Relaxed structures from a DFT study of Zn2SnO4 (P4122) with F on 1.56% of the O sites (7.7×10²⁰ cm⁻³); periodic array of neutral dopants, site beside 3 Zn and 1 Sn, at the undoped r2SCAN lattice

They can include metastable forms, forms that only their symmetry keeps from distorting, and reference structures, such as a clean host or a free molecule. Many lattices were held, and may come from another functional.

A doped cell (1 F, 63 O, 16 Sn and 32 Zn atoms), relaxed in r2SCAN on the undoped crystal's lattice:
112
Lattice="6.133 6.133 8.6148 6.133 -6.133 -8.6148 -6.133 6.133 -8.6148" pbc="T T T"
Zn 1.557 1.553 -13.999
O 1.563 -0.045 -12.829
O 2.945 -1.595 -10.851
F -0.008 1.596 -10.826
Sn 1.505 3.128 -10.754
O 0.062 4.533 -10.817
Zn 1.5 -0.074 -10.741
O 2.879 1.562 -10.687
Zn 4.593 -1.567 -9.691
Zn -1.564 4.572 -9.683
Zn 4.604 4.59 -9.678
O 1.55 0.067 -8.69
O 1.526 2.889 -8.71
O 4.569 0.054 -8.564
Sn 3.078 1.425 -8.601
O 4.556 -3.21 -8.542
Zn 0.034 1.368 -8.468
O -1.535 2.902 -8.538
O 4.543 2.929 -8.538
Zn 1.548 4.585 -7.53
O 6.073 -4.565 -6.508
Sn 4.703 -3.058 -6.48
Zn 4.763 0 -6.456
O -0.061 1.564 -6.457
O 3.202 1.576 -6.541
O 6.076 1.564 -6.524
Sn -1.438 3.071 -6.451
Sn 4.707 3.068 -6.46
Zn -1.382 6.136 -6.463
Zn 4.757 6.131 -6.473
O 3.204 -1.567 -6.386
O 6.08 -1.563 -6.403
O 3.2 4.548 -6.387
O -2.931 4.558 -6.384
O -0.061 4.569 -6.404
O 6.078 4.571 -6.402
Zn 1.572 1.56 -5.356
Zn 7.688 1.557 -5.387
Zn 1.548 7.691 -5.394
O 4.556 -2.92 -4.402
O 4.574 -0.063 -4.361
O -1.581 3.211 -4.385
O 4.56 3.207 -4.389
O -1.57 6.077 -4.362
O 4.565 6.061 -4.377
Sn 3.061 -1.422 -4.311
Zn 6.135 -1.384 -4.309
Sn -3.069 4.699 -4.316
Sn 3.057 4.685 -4.314
Zn -0.002 4.76 -4.304
Zn 6.137 4.755 -4.301
O 1.572 6.08 -4.253
O 7.712 -2.934 -4.199
O 1.561 -0.057 -4.245
O 7.692 -0.06 -4.249
O 1.568 3.207 -4.22
O 7.704 3.208 -4.229
Zn 4.347 7.691 -3.393
Zn -1.554 1.562 -3.225
Zn 4.566 1.556 -3.234
Zn -1.551 7.691 -3.244
O 2.932 -1.584 -2.238
O 9.094 -1.548 -2.233
Zn 1.383 0.007 -2.15
Zn 7.501 0.015 -2.162
Sn 7.559 3.055 -2.159
O 0.062 4.573 -2.211
O 2.932 4.561 -2.239
O 6.213 4.597 -2.201
Zn 1.371 6.132 -2.154
Sn 1.419 9.208 -2.151
O 0.058 1.568 -2.096
O 2.926 1.576 -2.072
O 6.18 1.564 -2.101
O 9.054 1.571 -2.075
Sn 1.433 3.069 -2.146
O 0.047 7.702 -2.094
O 2.914 7.71 -2.075
Zn 4.582 4.577 -1.08
O 7.694 0.047 -0.066
O 1.564 0.058 -0.056
O 1.576 2.927 -0.077
O 7.705 2.926 -0.087
O 1.577 6.192 -0.059
O 1.586 9.058 -0.083
Zn 0.005 1.382 0.001
Sn 3.067 1.43 0
Zn 6.129 1.377 -0.001
Sn 9.195 1.427 -0.003
O 4.606 6.213 0.034
Zn 0.01 7.507 0.002
Sn 3.078 7.563 -0.002
O 4.569 0.054 0.055
O 10.705 0.063 0.061
O 4.558 2.929 0.079
Zn 1.558 4.576 1.072
Zn 7.686 4.561 1.08
Zn 1.554 10.711 1.072
O 3.204 1.576 2.074
O 6.073 1.563 2.094
O 9.339 1.579 2.071
O 3.209 7.707 2.069
Sn 4.702 3.067 2.15
O 3.207 4.563 2.231
O 6.071 4.576 2.206
Zn 4.738 6.13 2.165
O 4.553 3.21 4.225
Sn 3.072 4.715 4.297
Zn 6.132 4.759 4.306
O 4.57 6.082 4.254
O 7.714 3.202 4.39
O 6.192 4.579 6.402

A doped cell (1 F, 63 O, 16 Sn and 32 Zn atoms), relaxed in r2SCAN on the undoped crystal's lattice:
112
Lattice="6.133 6.133 8.6148 6.133 -6.133 -8.6148 -6.133 6.133 -8.6148" pbc="T T T"
Zn 1.562 1.535 -14.031
O 1.566 -0.049 -12.857
Sn 1.423 3.057 -10.862
O 2.907 4.535 -10.851
O 2.924 -1.565 -10.846
Zn 1.376 -0.013 -10.774
O 0.068 4.553 -10.81
O 0.067 1.575 -10.662
O 2.907 1.609 -10.644
Zn 4.59 -1.595 -9.711
Zn -1.564 4.571 -9.686
Zn 4.572 4.579 -9.696
O 1.563 0.093 -8.66
F 1.605 3.048 -8.656
O 4.621 0.007 -8.558
Zn -0.066 1.277 -8.621
Sn 3.141 1.348 -8.616
O 4.57 -3.209 -8.531
O -1.558 2.906 -8.539
O 4.518 2.919 -8.538
Zn 1.555 4.813 -7.368
O -0.045 1.572 -6.557
O 3.19 1.582 -6.569
O 6.075 -4.575 -6.523
Sn 4.708 -3.068 -6.456
O 6.07 1.565 -6.521
Sn -1.433 3.065 -6.467
Sn 4.696 3.067 -6.464
Zn -1.404 6.147 -6.455
Zn 4.76 6.139 -6.459
O 3.215 -1.569 -6.379
O 6.086 -1.571 -6.401
Zn 4.78 -0.01 -6.444
O -2.927 4.557 -6.381
O -0.075 4.582 -6.388
O 3.212 4.574 -6.365
O 6.07 4.567 -6.411
Zn 1.55 1.557 -5.384
Zn 7.689 1.562 -5.384
Zn 1.559 7.702 -5.379
O 4.566 -2.924 -4.381
O 4.569 -0.054 -4.362
O -1.574 3.206 -4.395
O 4.557 3.206 -4.394
O -1.572 6.083 -4.351
O 7.711 -2.933 -4.275
Sn 3.066 -1.429 -4.305
Zn 6.129 -1.363 -4.317
O 1.564 -0.056 -4.256
Sn -3.066 4.701 -4.308
Sn 3.076 4.706 -4.287
Zn -0.006 4.758 -4.293
Zn 6.136 4.752 -4.314
O 1.567 6.075 -4.259
O 4.579 6.081 -4.35
O 7.696 -0.056 -4.249
O 1.582 3.207 -4.232
O 7.705 3.211 -4.228
Zn -1.556 1.562 -3.23
Zn 4.574 1.56 -3.229
Zn -1.544 7.7 -3.236
Zn 4.566 7.695 -3.225
O 2.927 -1.577 -2.234
Zn 1.375 -0.004 -2.155
Zn 7.509 0.003 -2.156
Sn 1.432 3.056 -2.159
Sn 7.562 3.067 -2.157
O 0.063 4.563 -2.218
O 2.923 4.553 -2.229
O 6.189 4.573 -2.205
Zn 1.375 6.13 -2.152
Sn 1.429 9.201 -2.153
O 0.055 1.56 -2.099
O 2.928 1.57 -2.077
O 6.191 1.564 -2.101
O 9.058 1.578 -2.076
O 0.051 7.697 -2.088
O 2.925 7.706 -2.069
Zn 4.567 4.547 -1.085
O 1.564 0.051 -0.058
O 7.697 0.084 -0.061
O 1.579 2.92 -0.086
O 7.714 2.942 -0.085
O 1.563 6.183 -0.056
O 1.572 9.057 -0.079
Zn 0.002 1.369 -0.004
Sn 3.067 1.423 -0.007
Zn 6.122 1.4 -0.006
Sn 9.21 1.451 -0.007
Zn 0.025 7.509 0.009
Sn 3.056 7.558 0.002
O 4.574 0.053 0.054
O 10.692 0.054 0.053
O 4.561 2.917 0.081
O 4.531 6.152 0.059
Zn 1.562 4.565 1.071
Zn 7.693 4.568 1.091
Zn 1.555 10.709 1.076
O 3.211 1.572 2.066
O 6.078 1.562 2.099
O 9.339 1.578 2.07
O 3.208 7.704 2.073
Sn 4.705 3.068 2.152
O 3.211 4.558 2.232
O 6.075 4.576 2.206
Zn 4.745 6.134 2.166
O 4.554 3.209 4.227
Sn 3.071 4.713 4.295
Zn 6.136 4.756 4.308
O 4.573 6.081 4.253
O 7.708 3.209 4.39
O 6.185 4.566 6.406
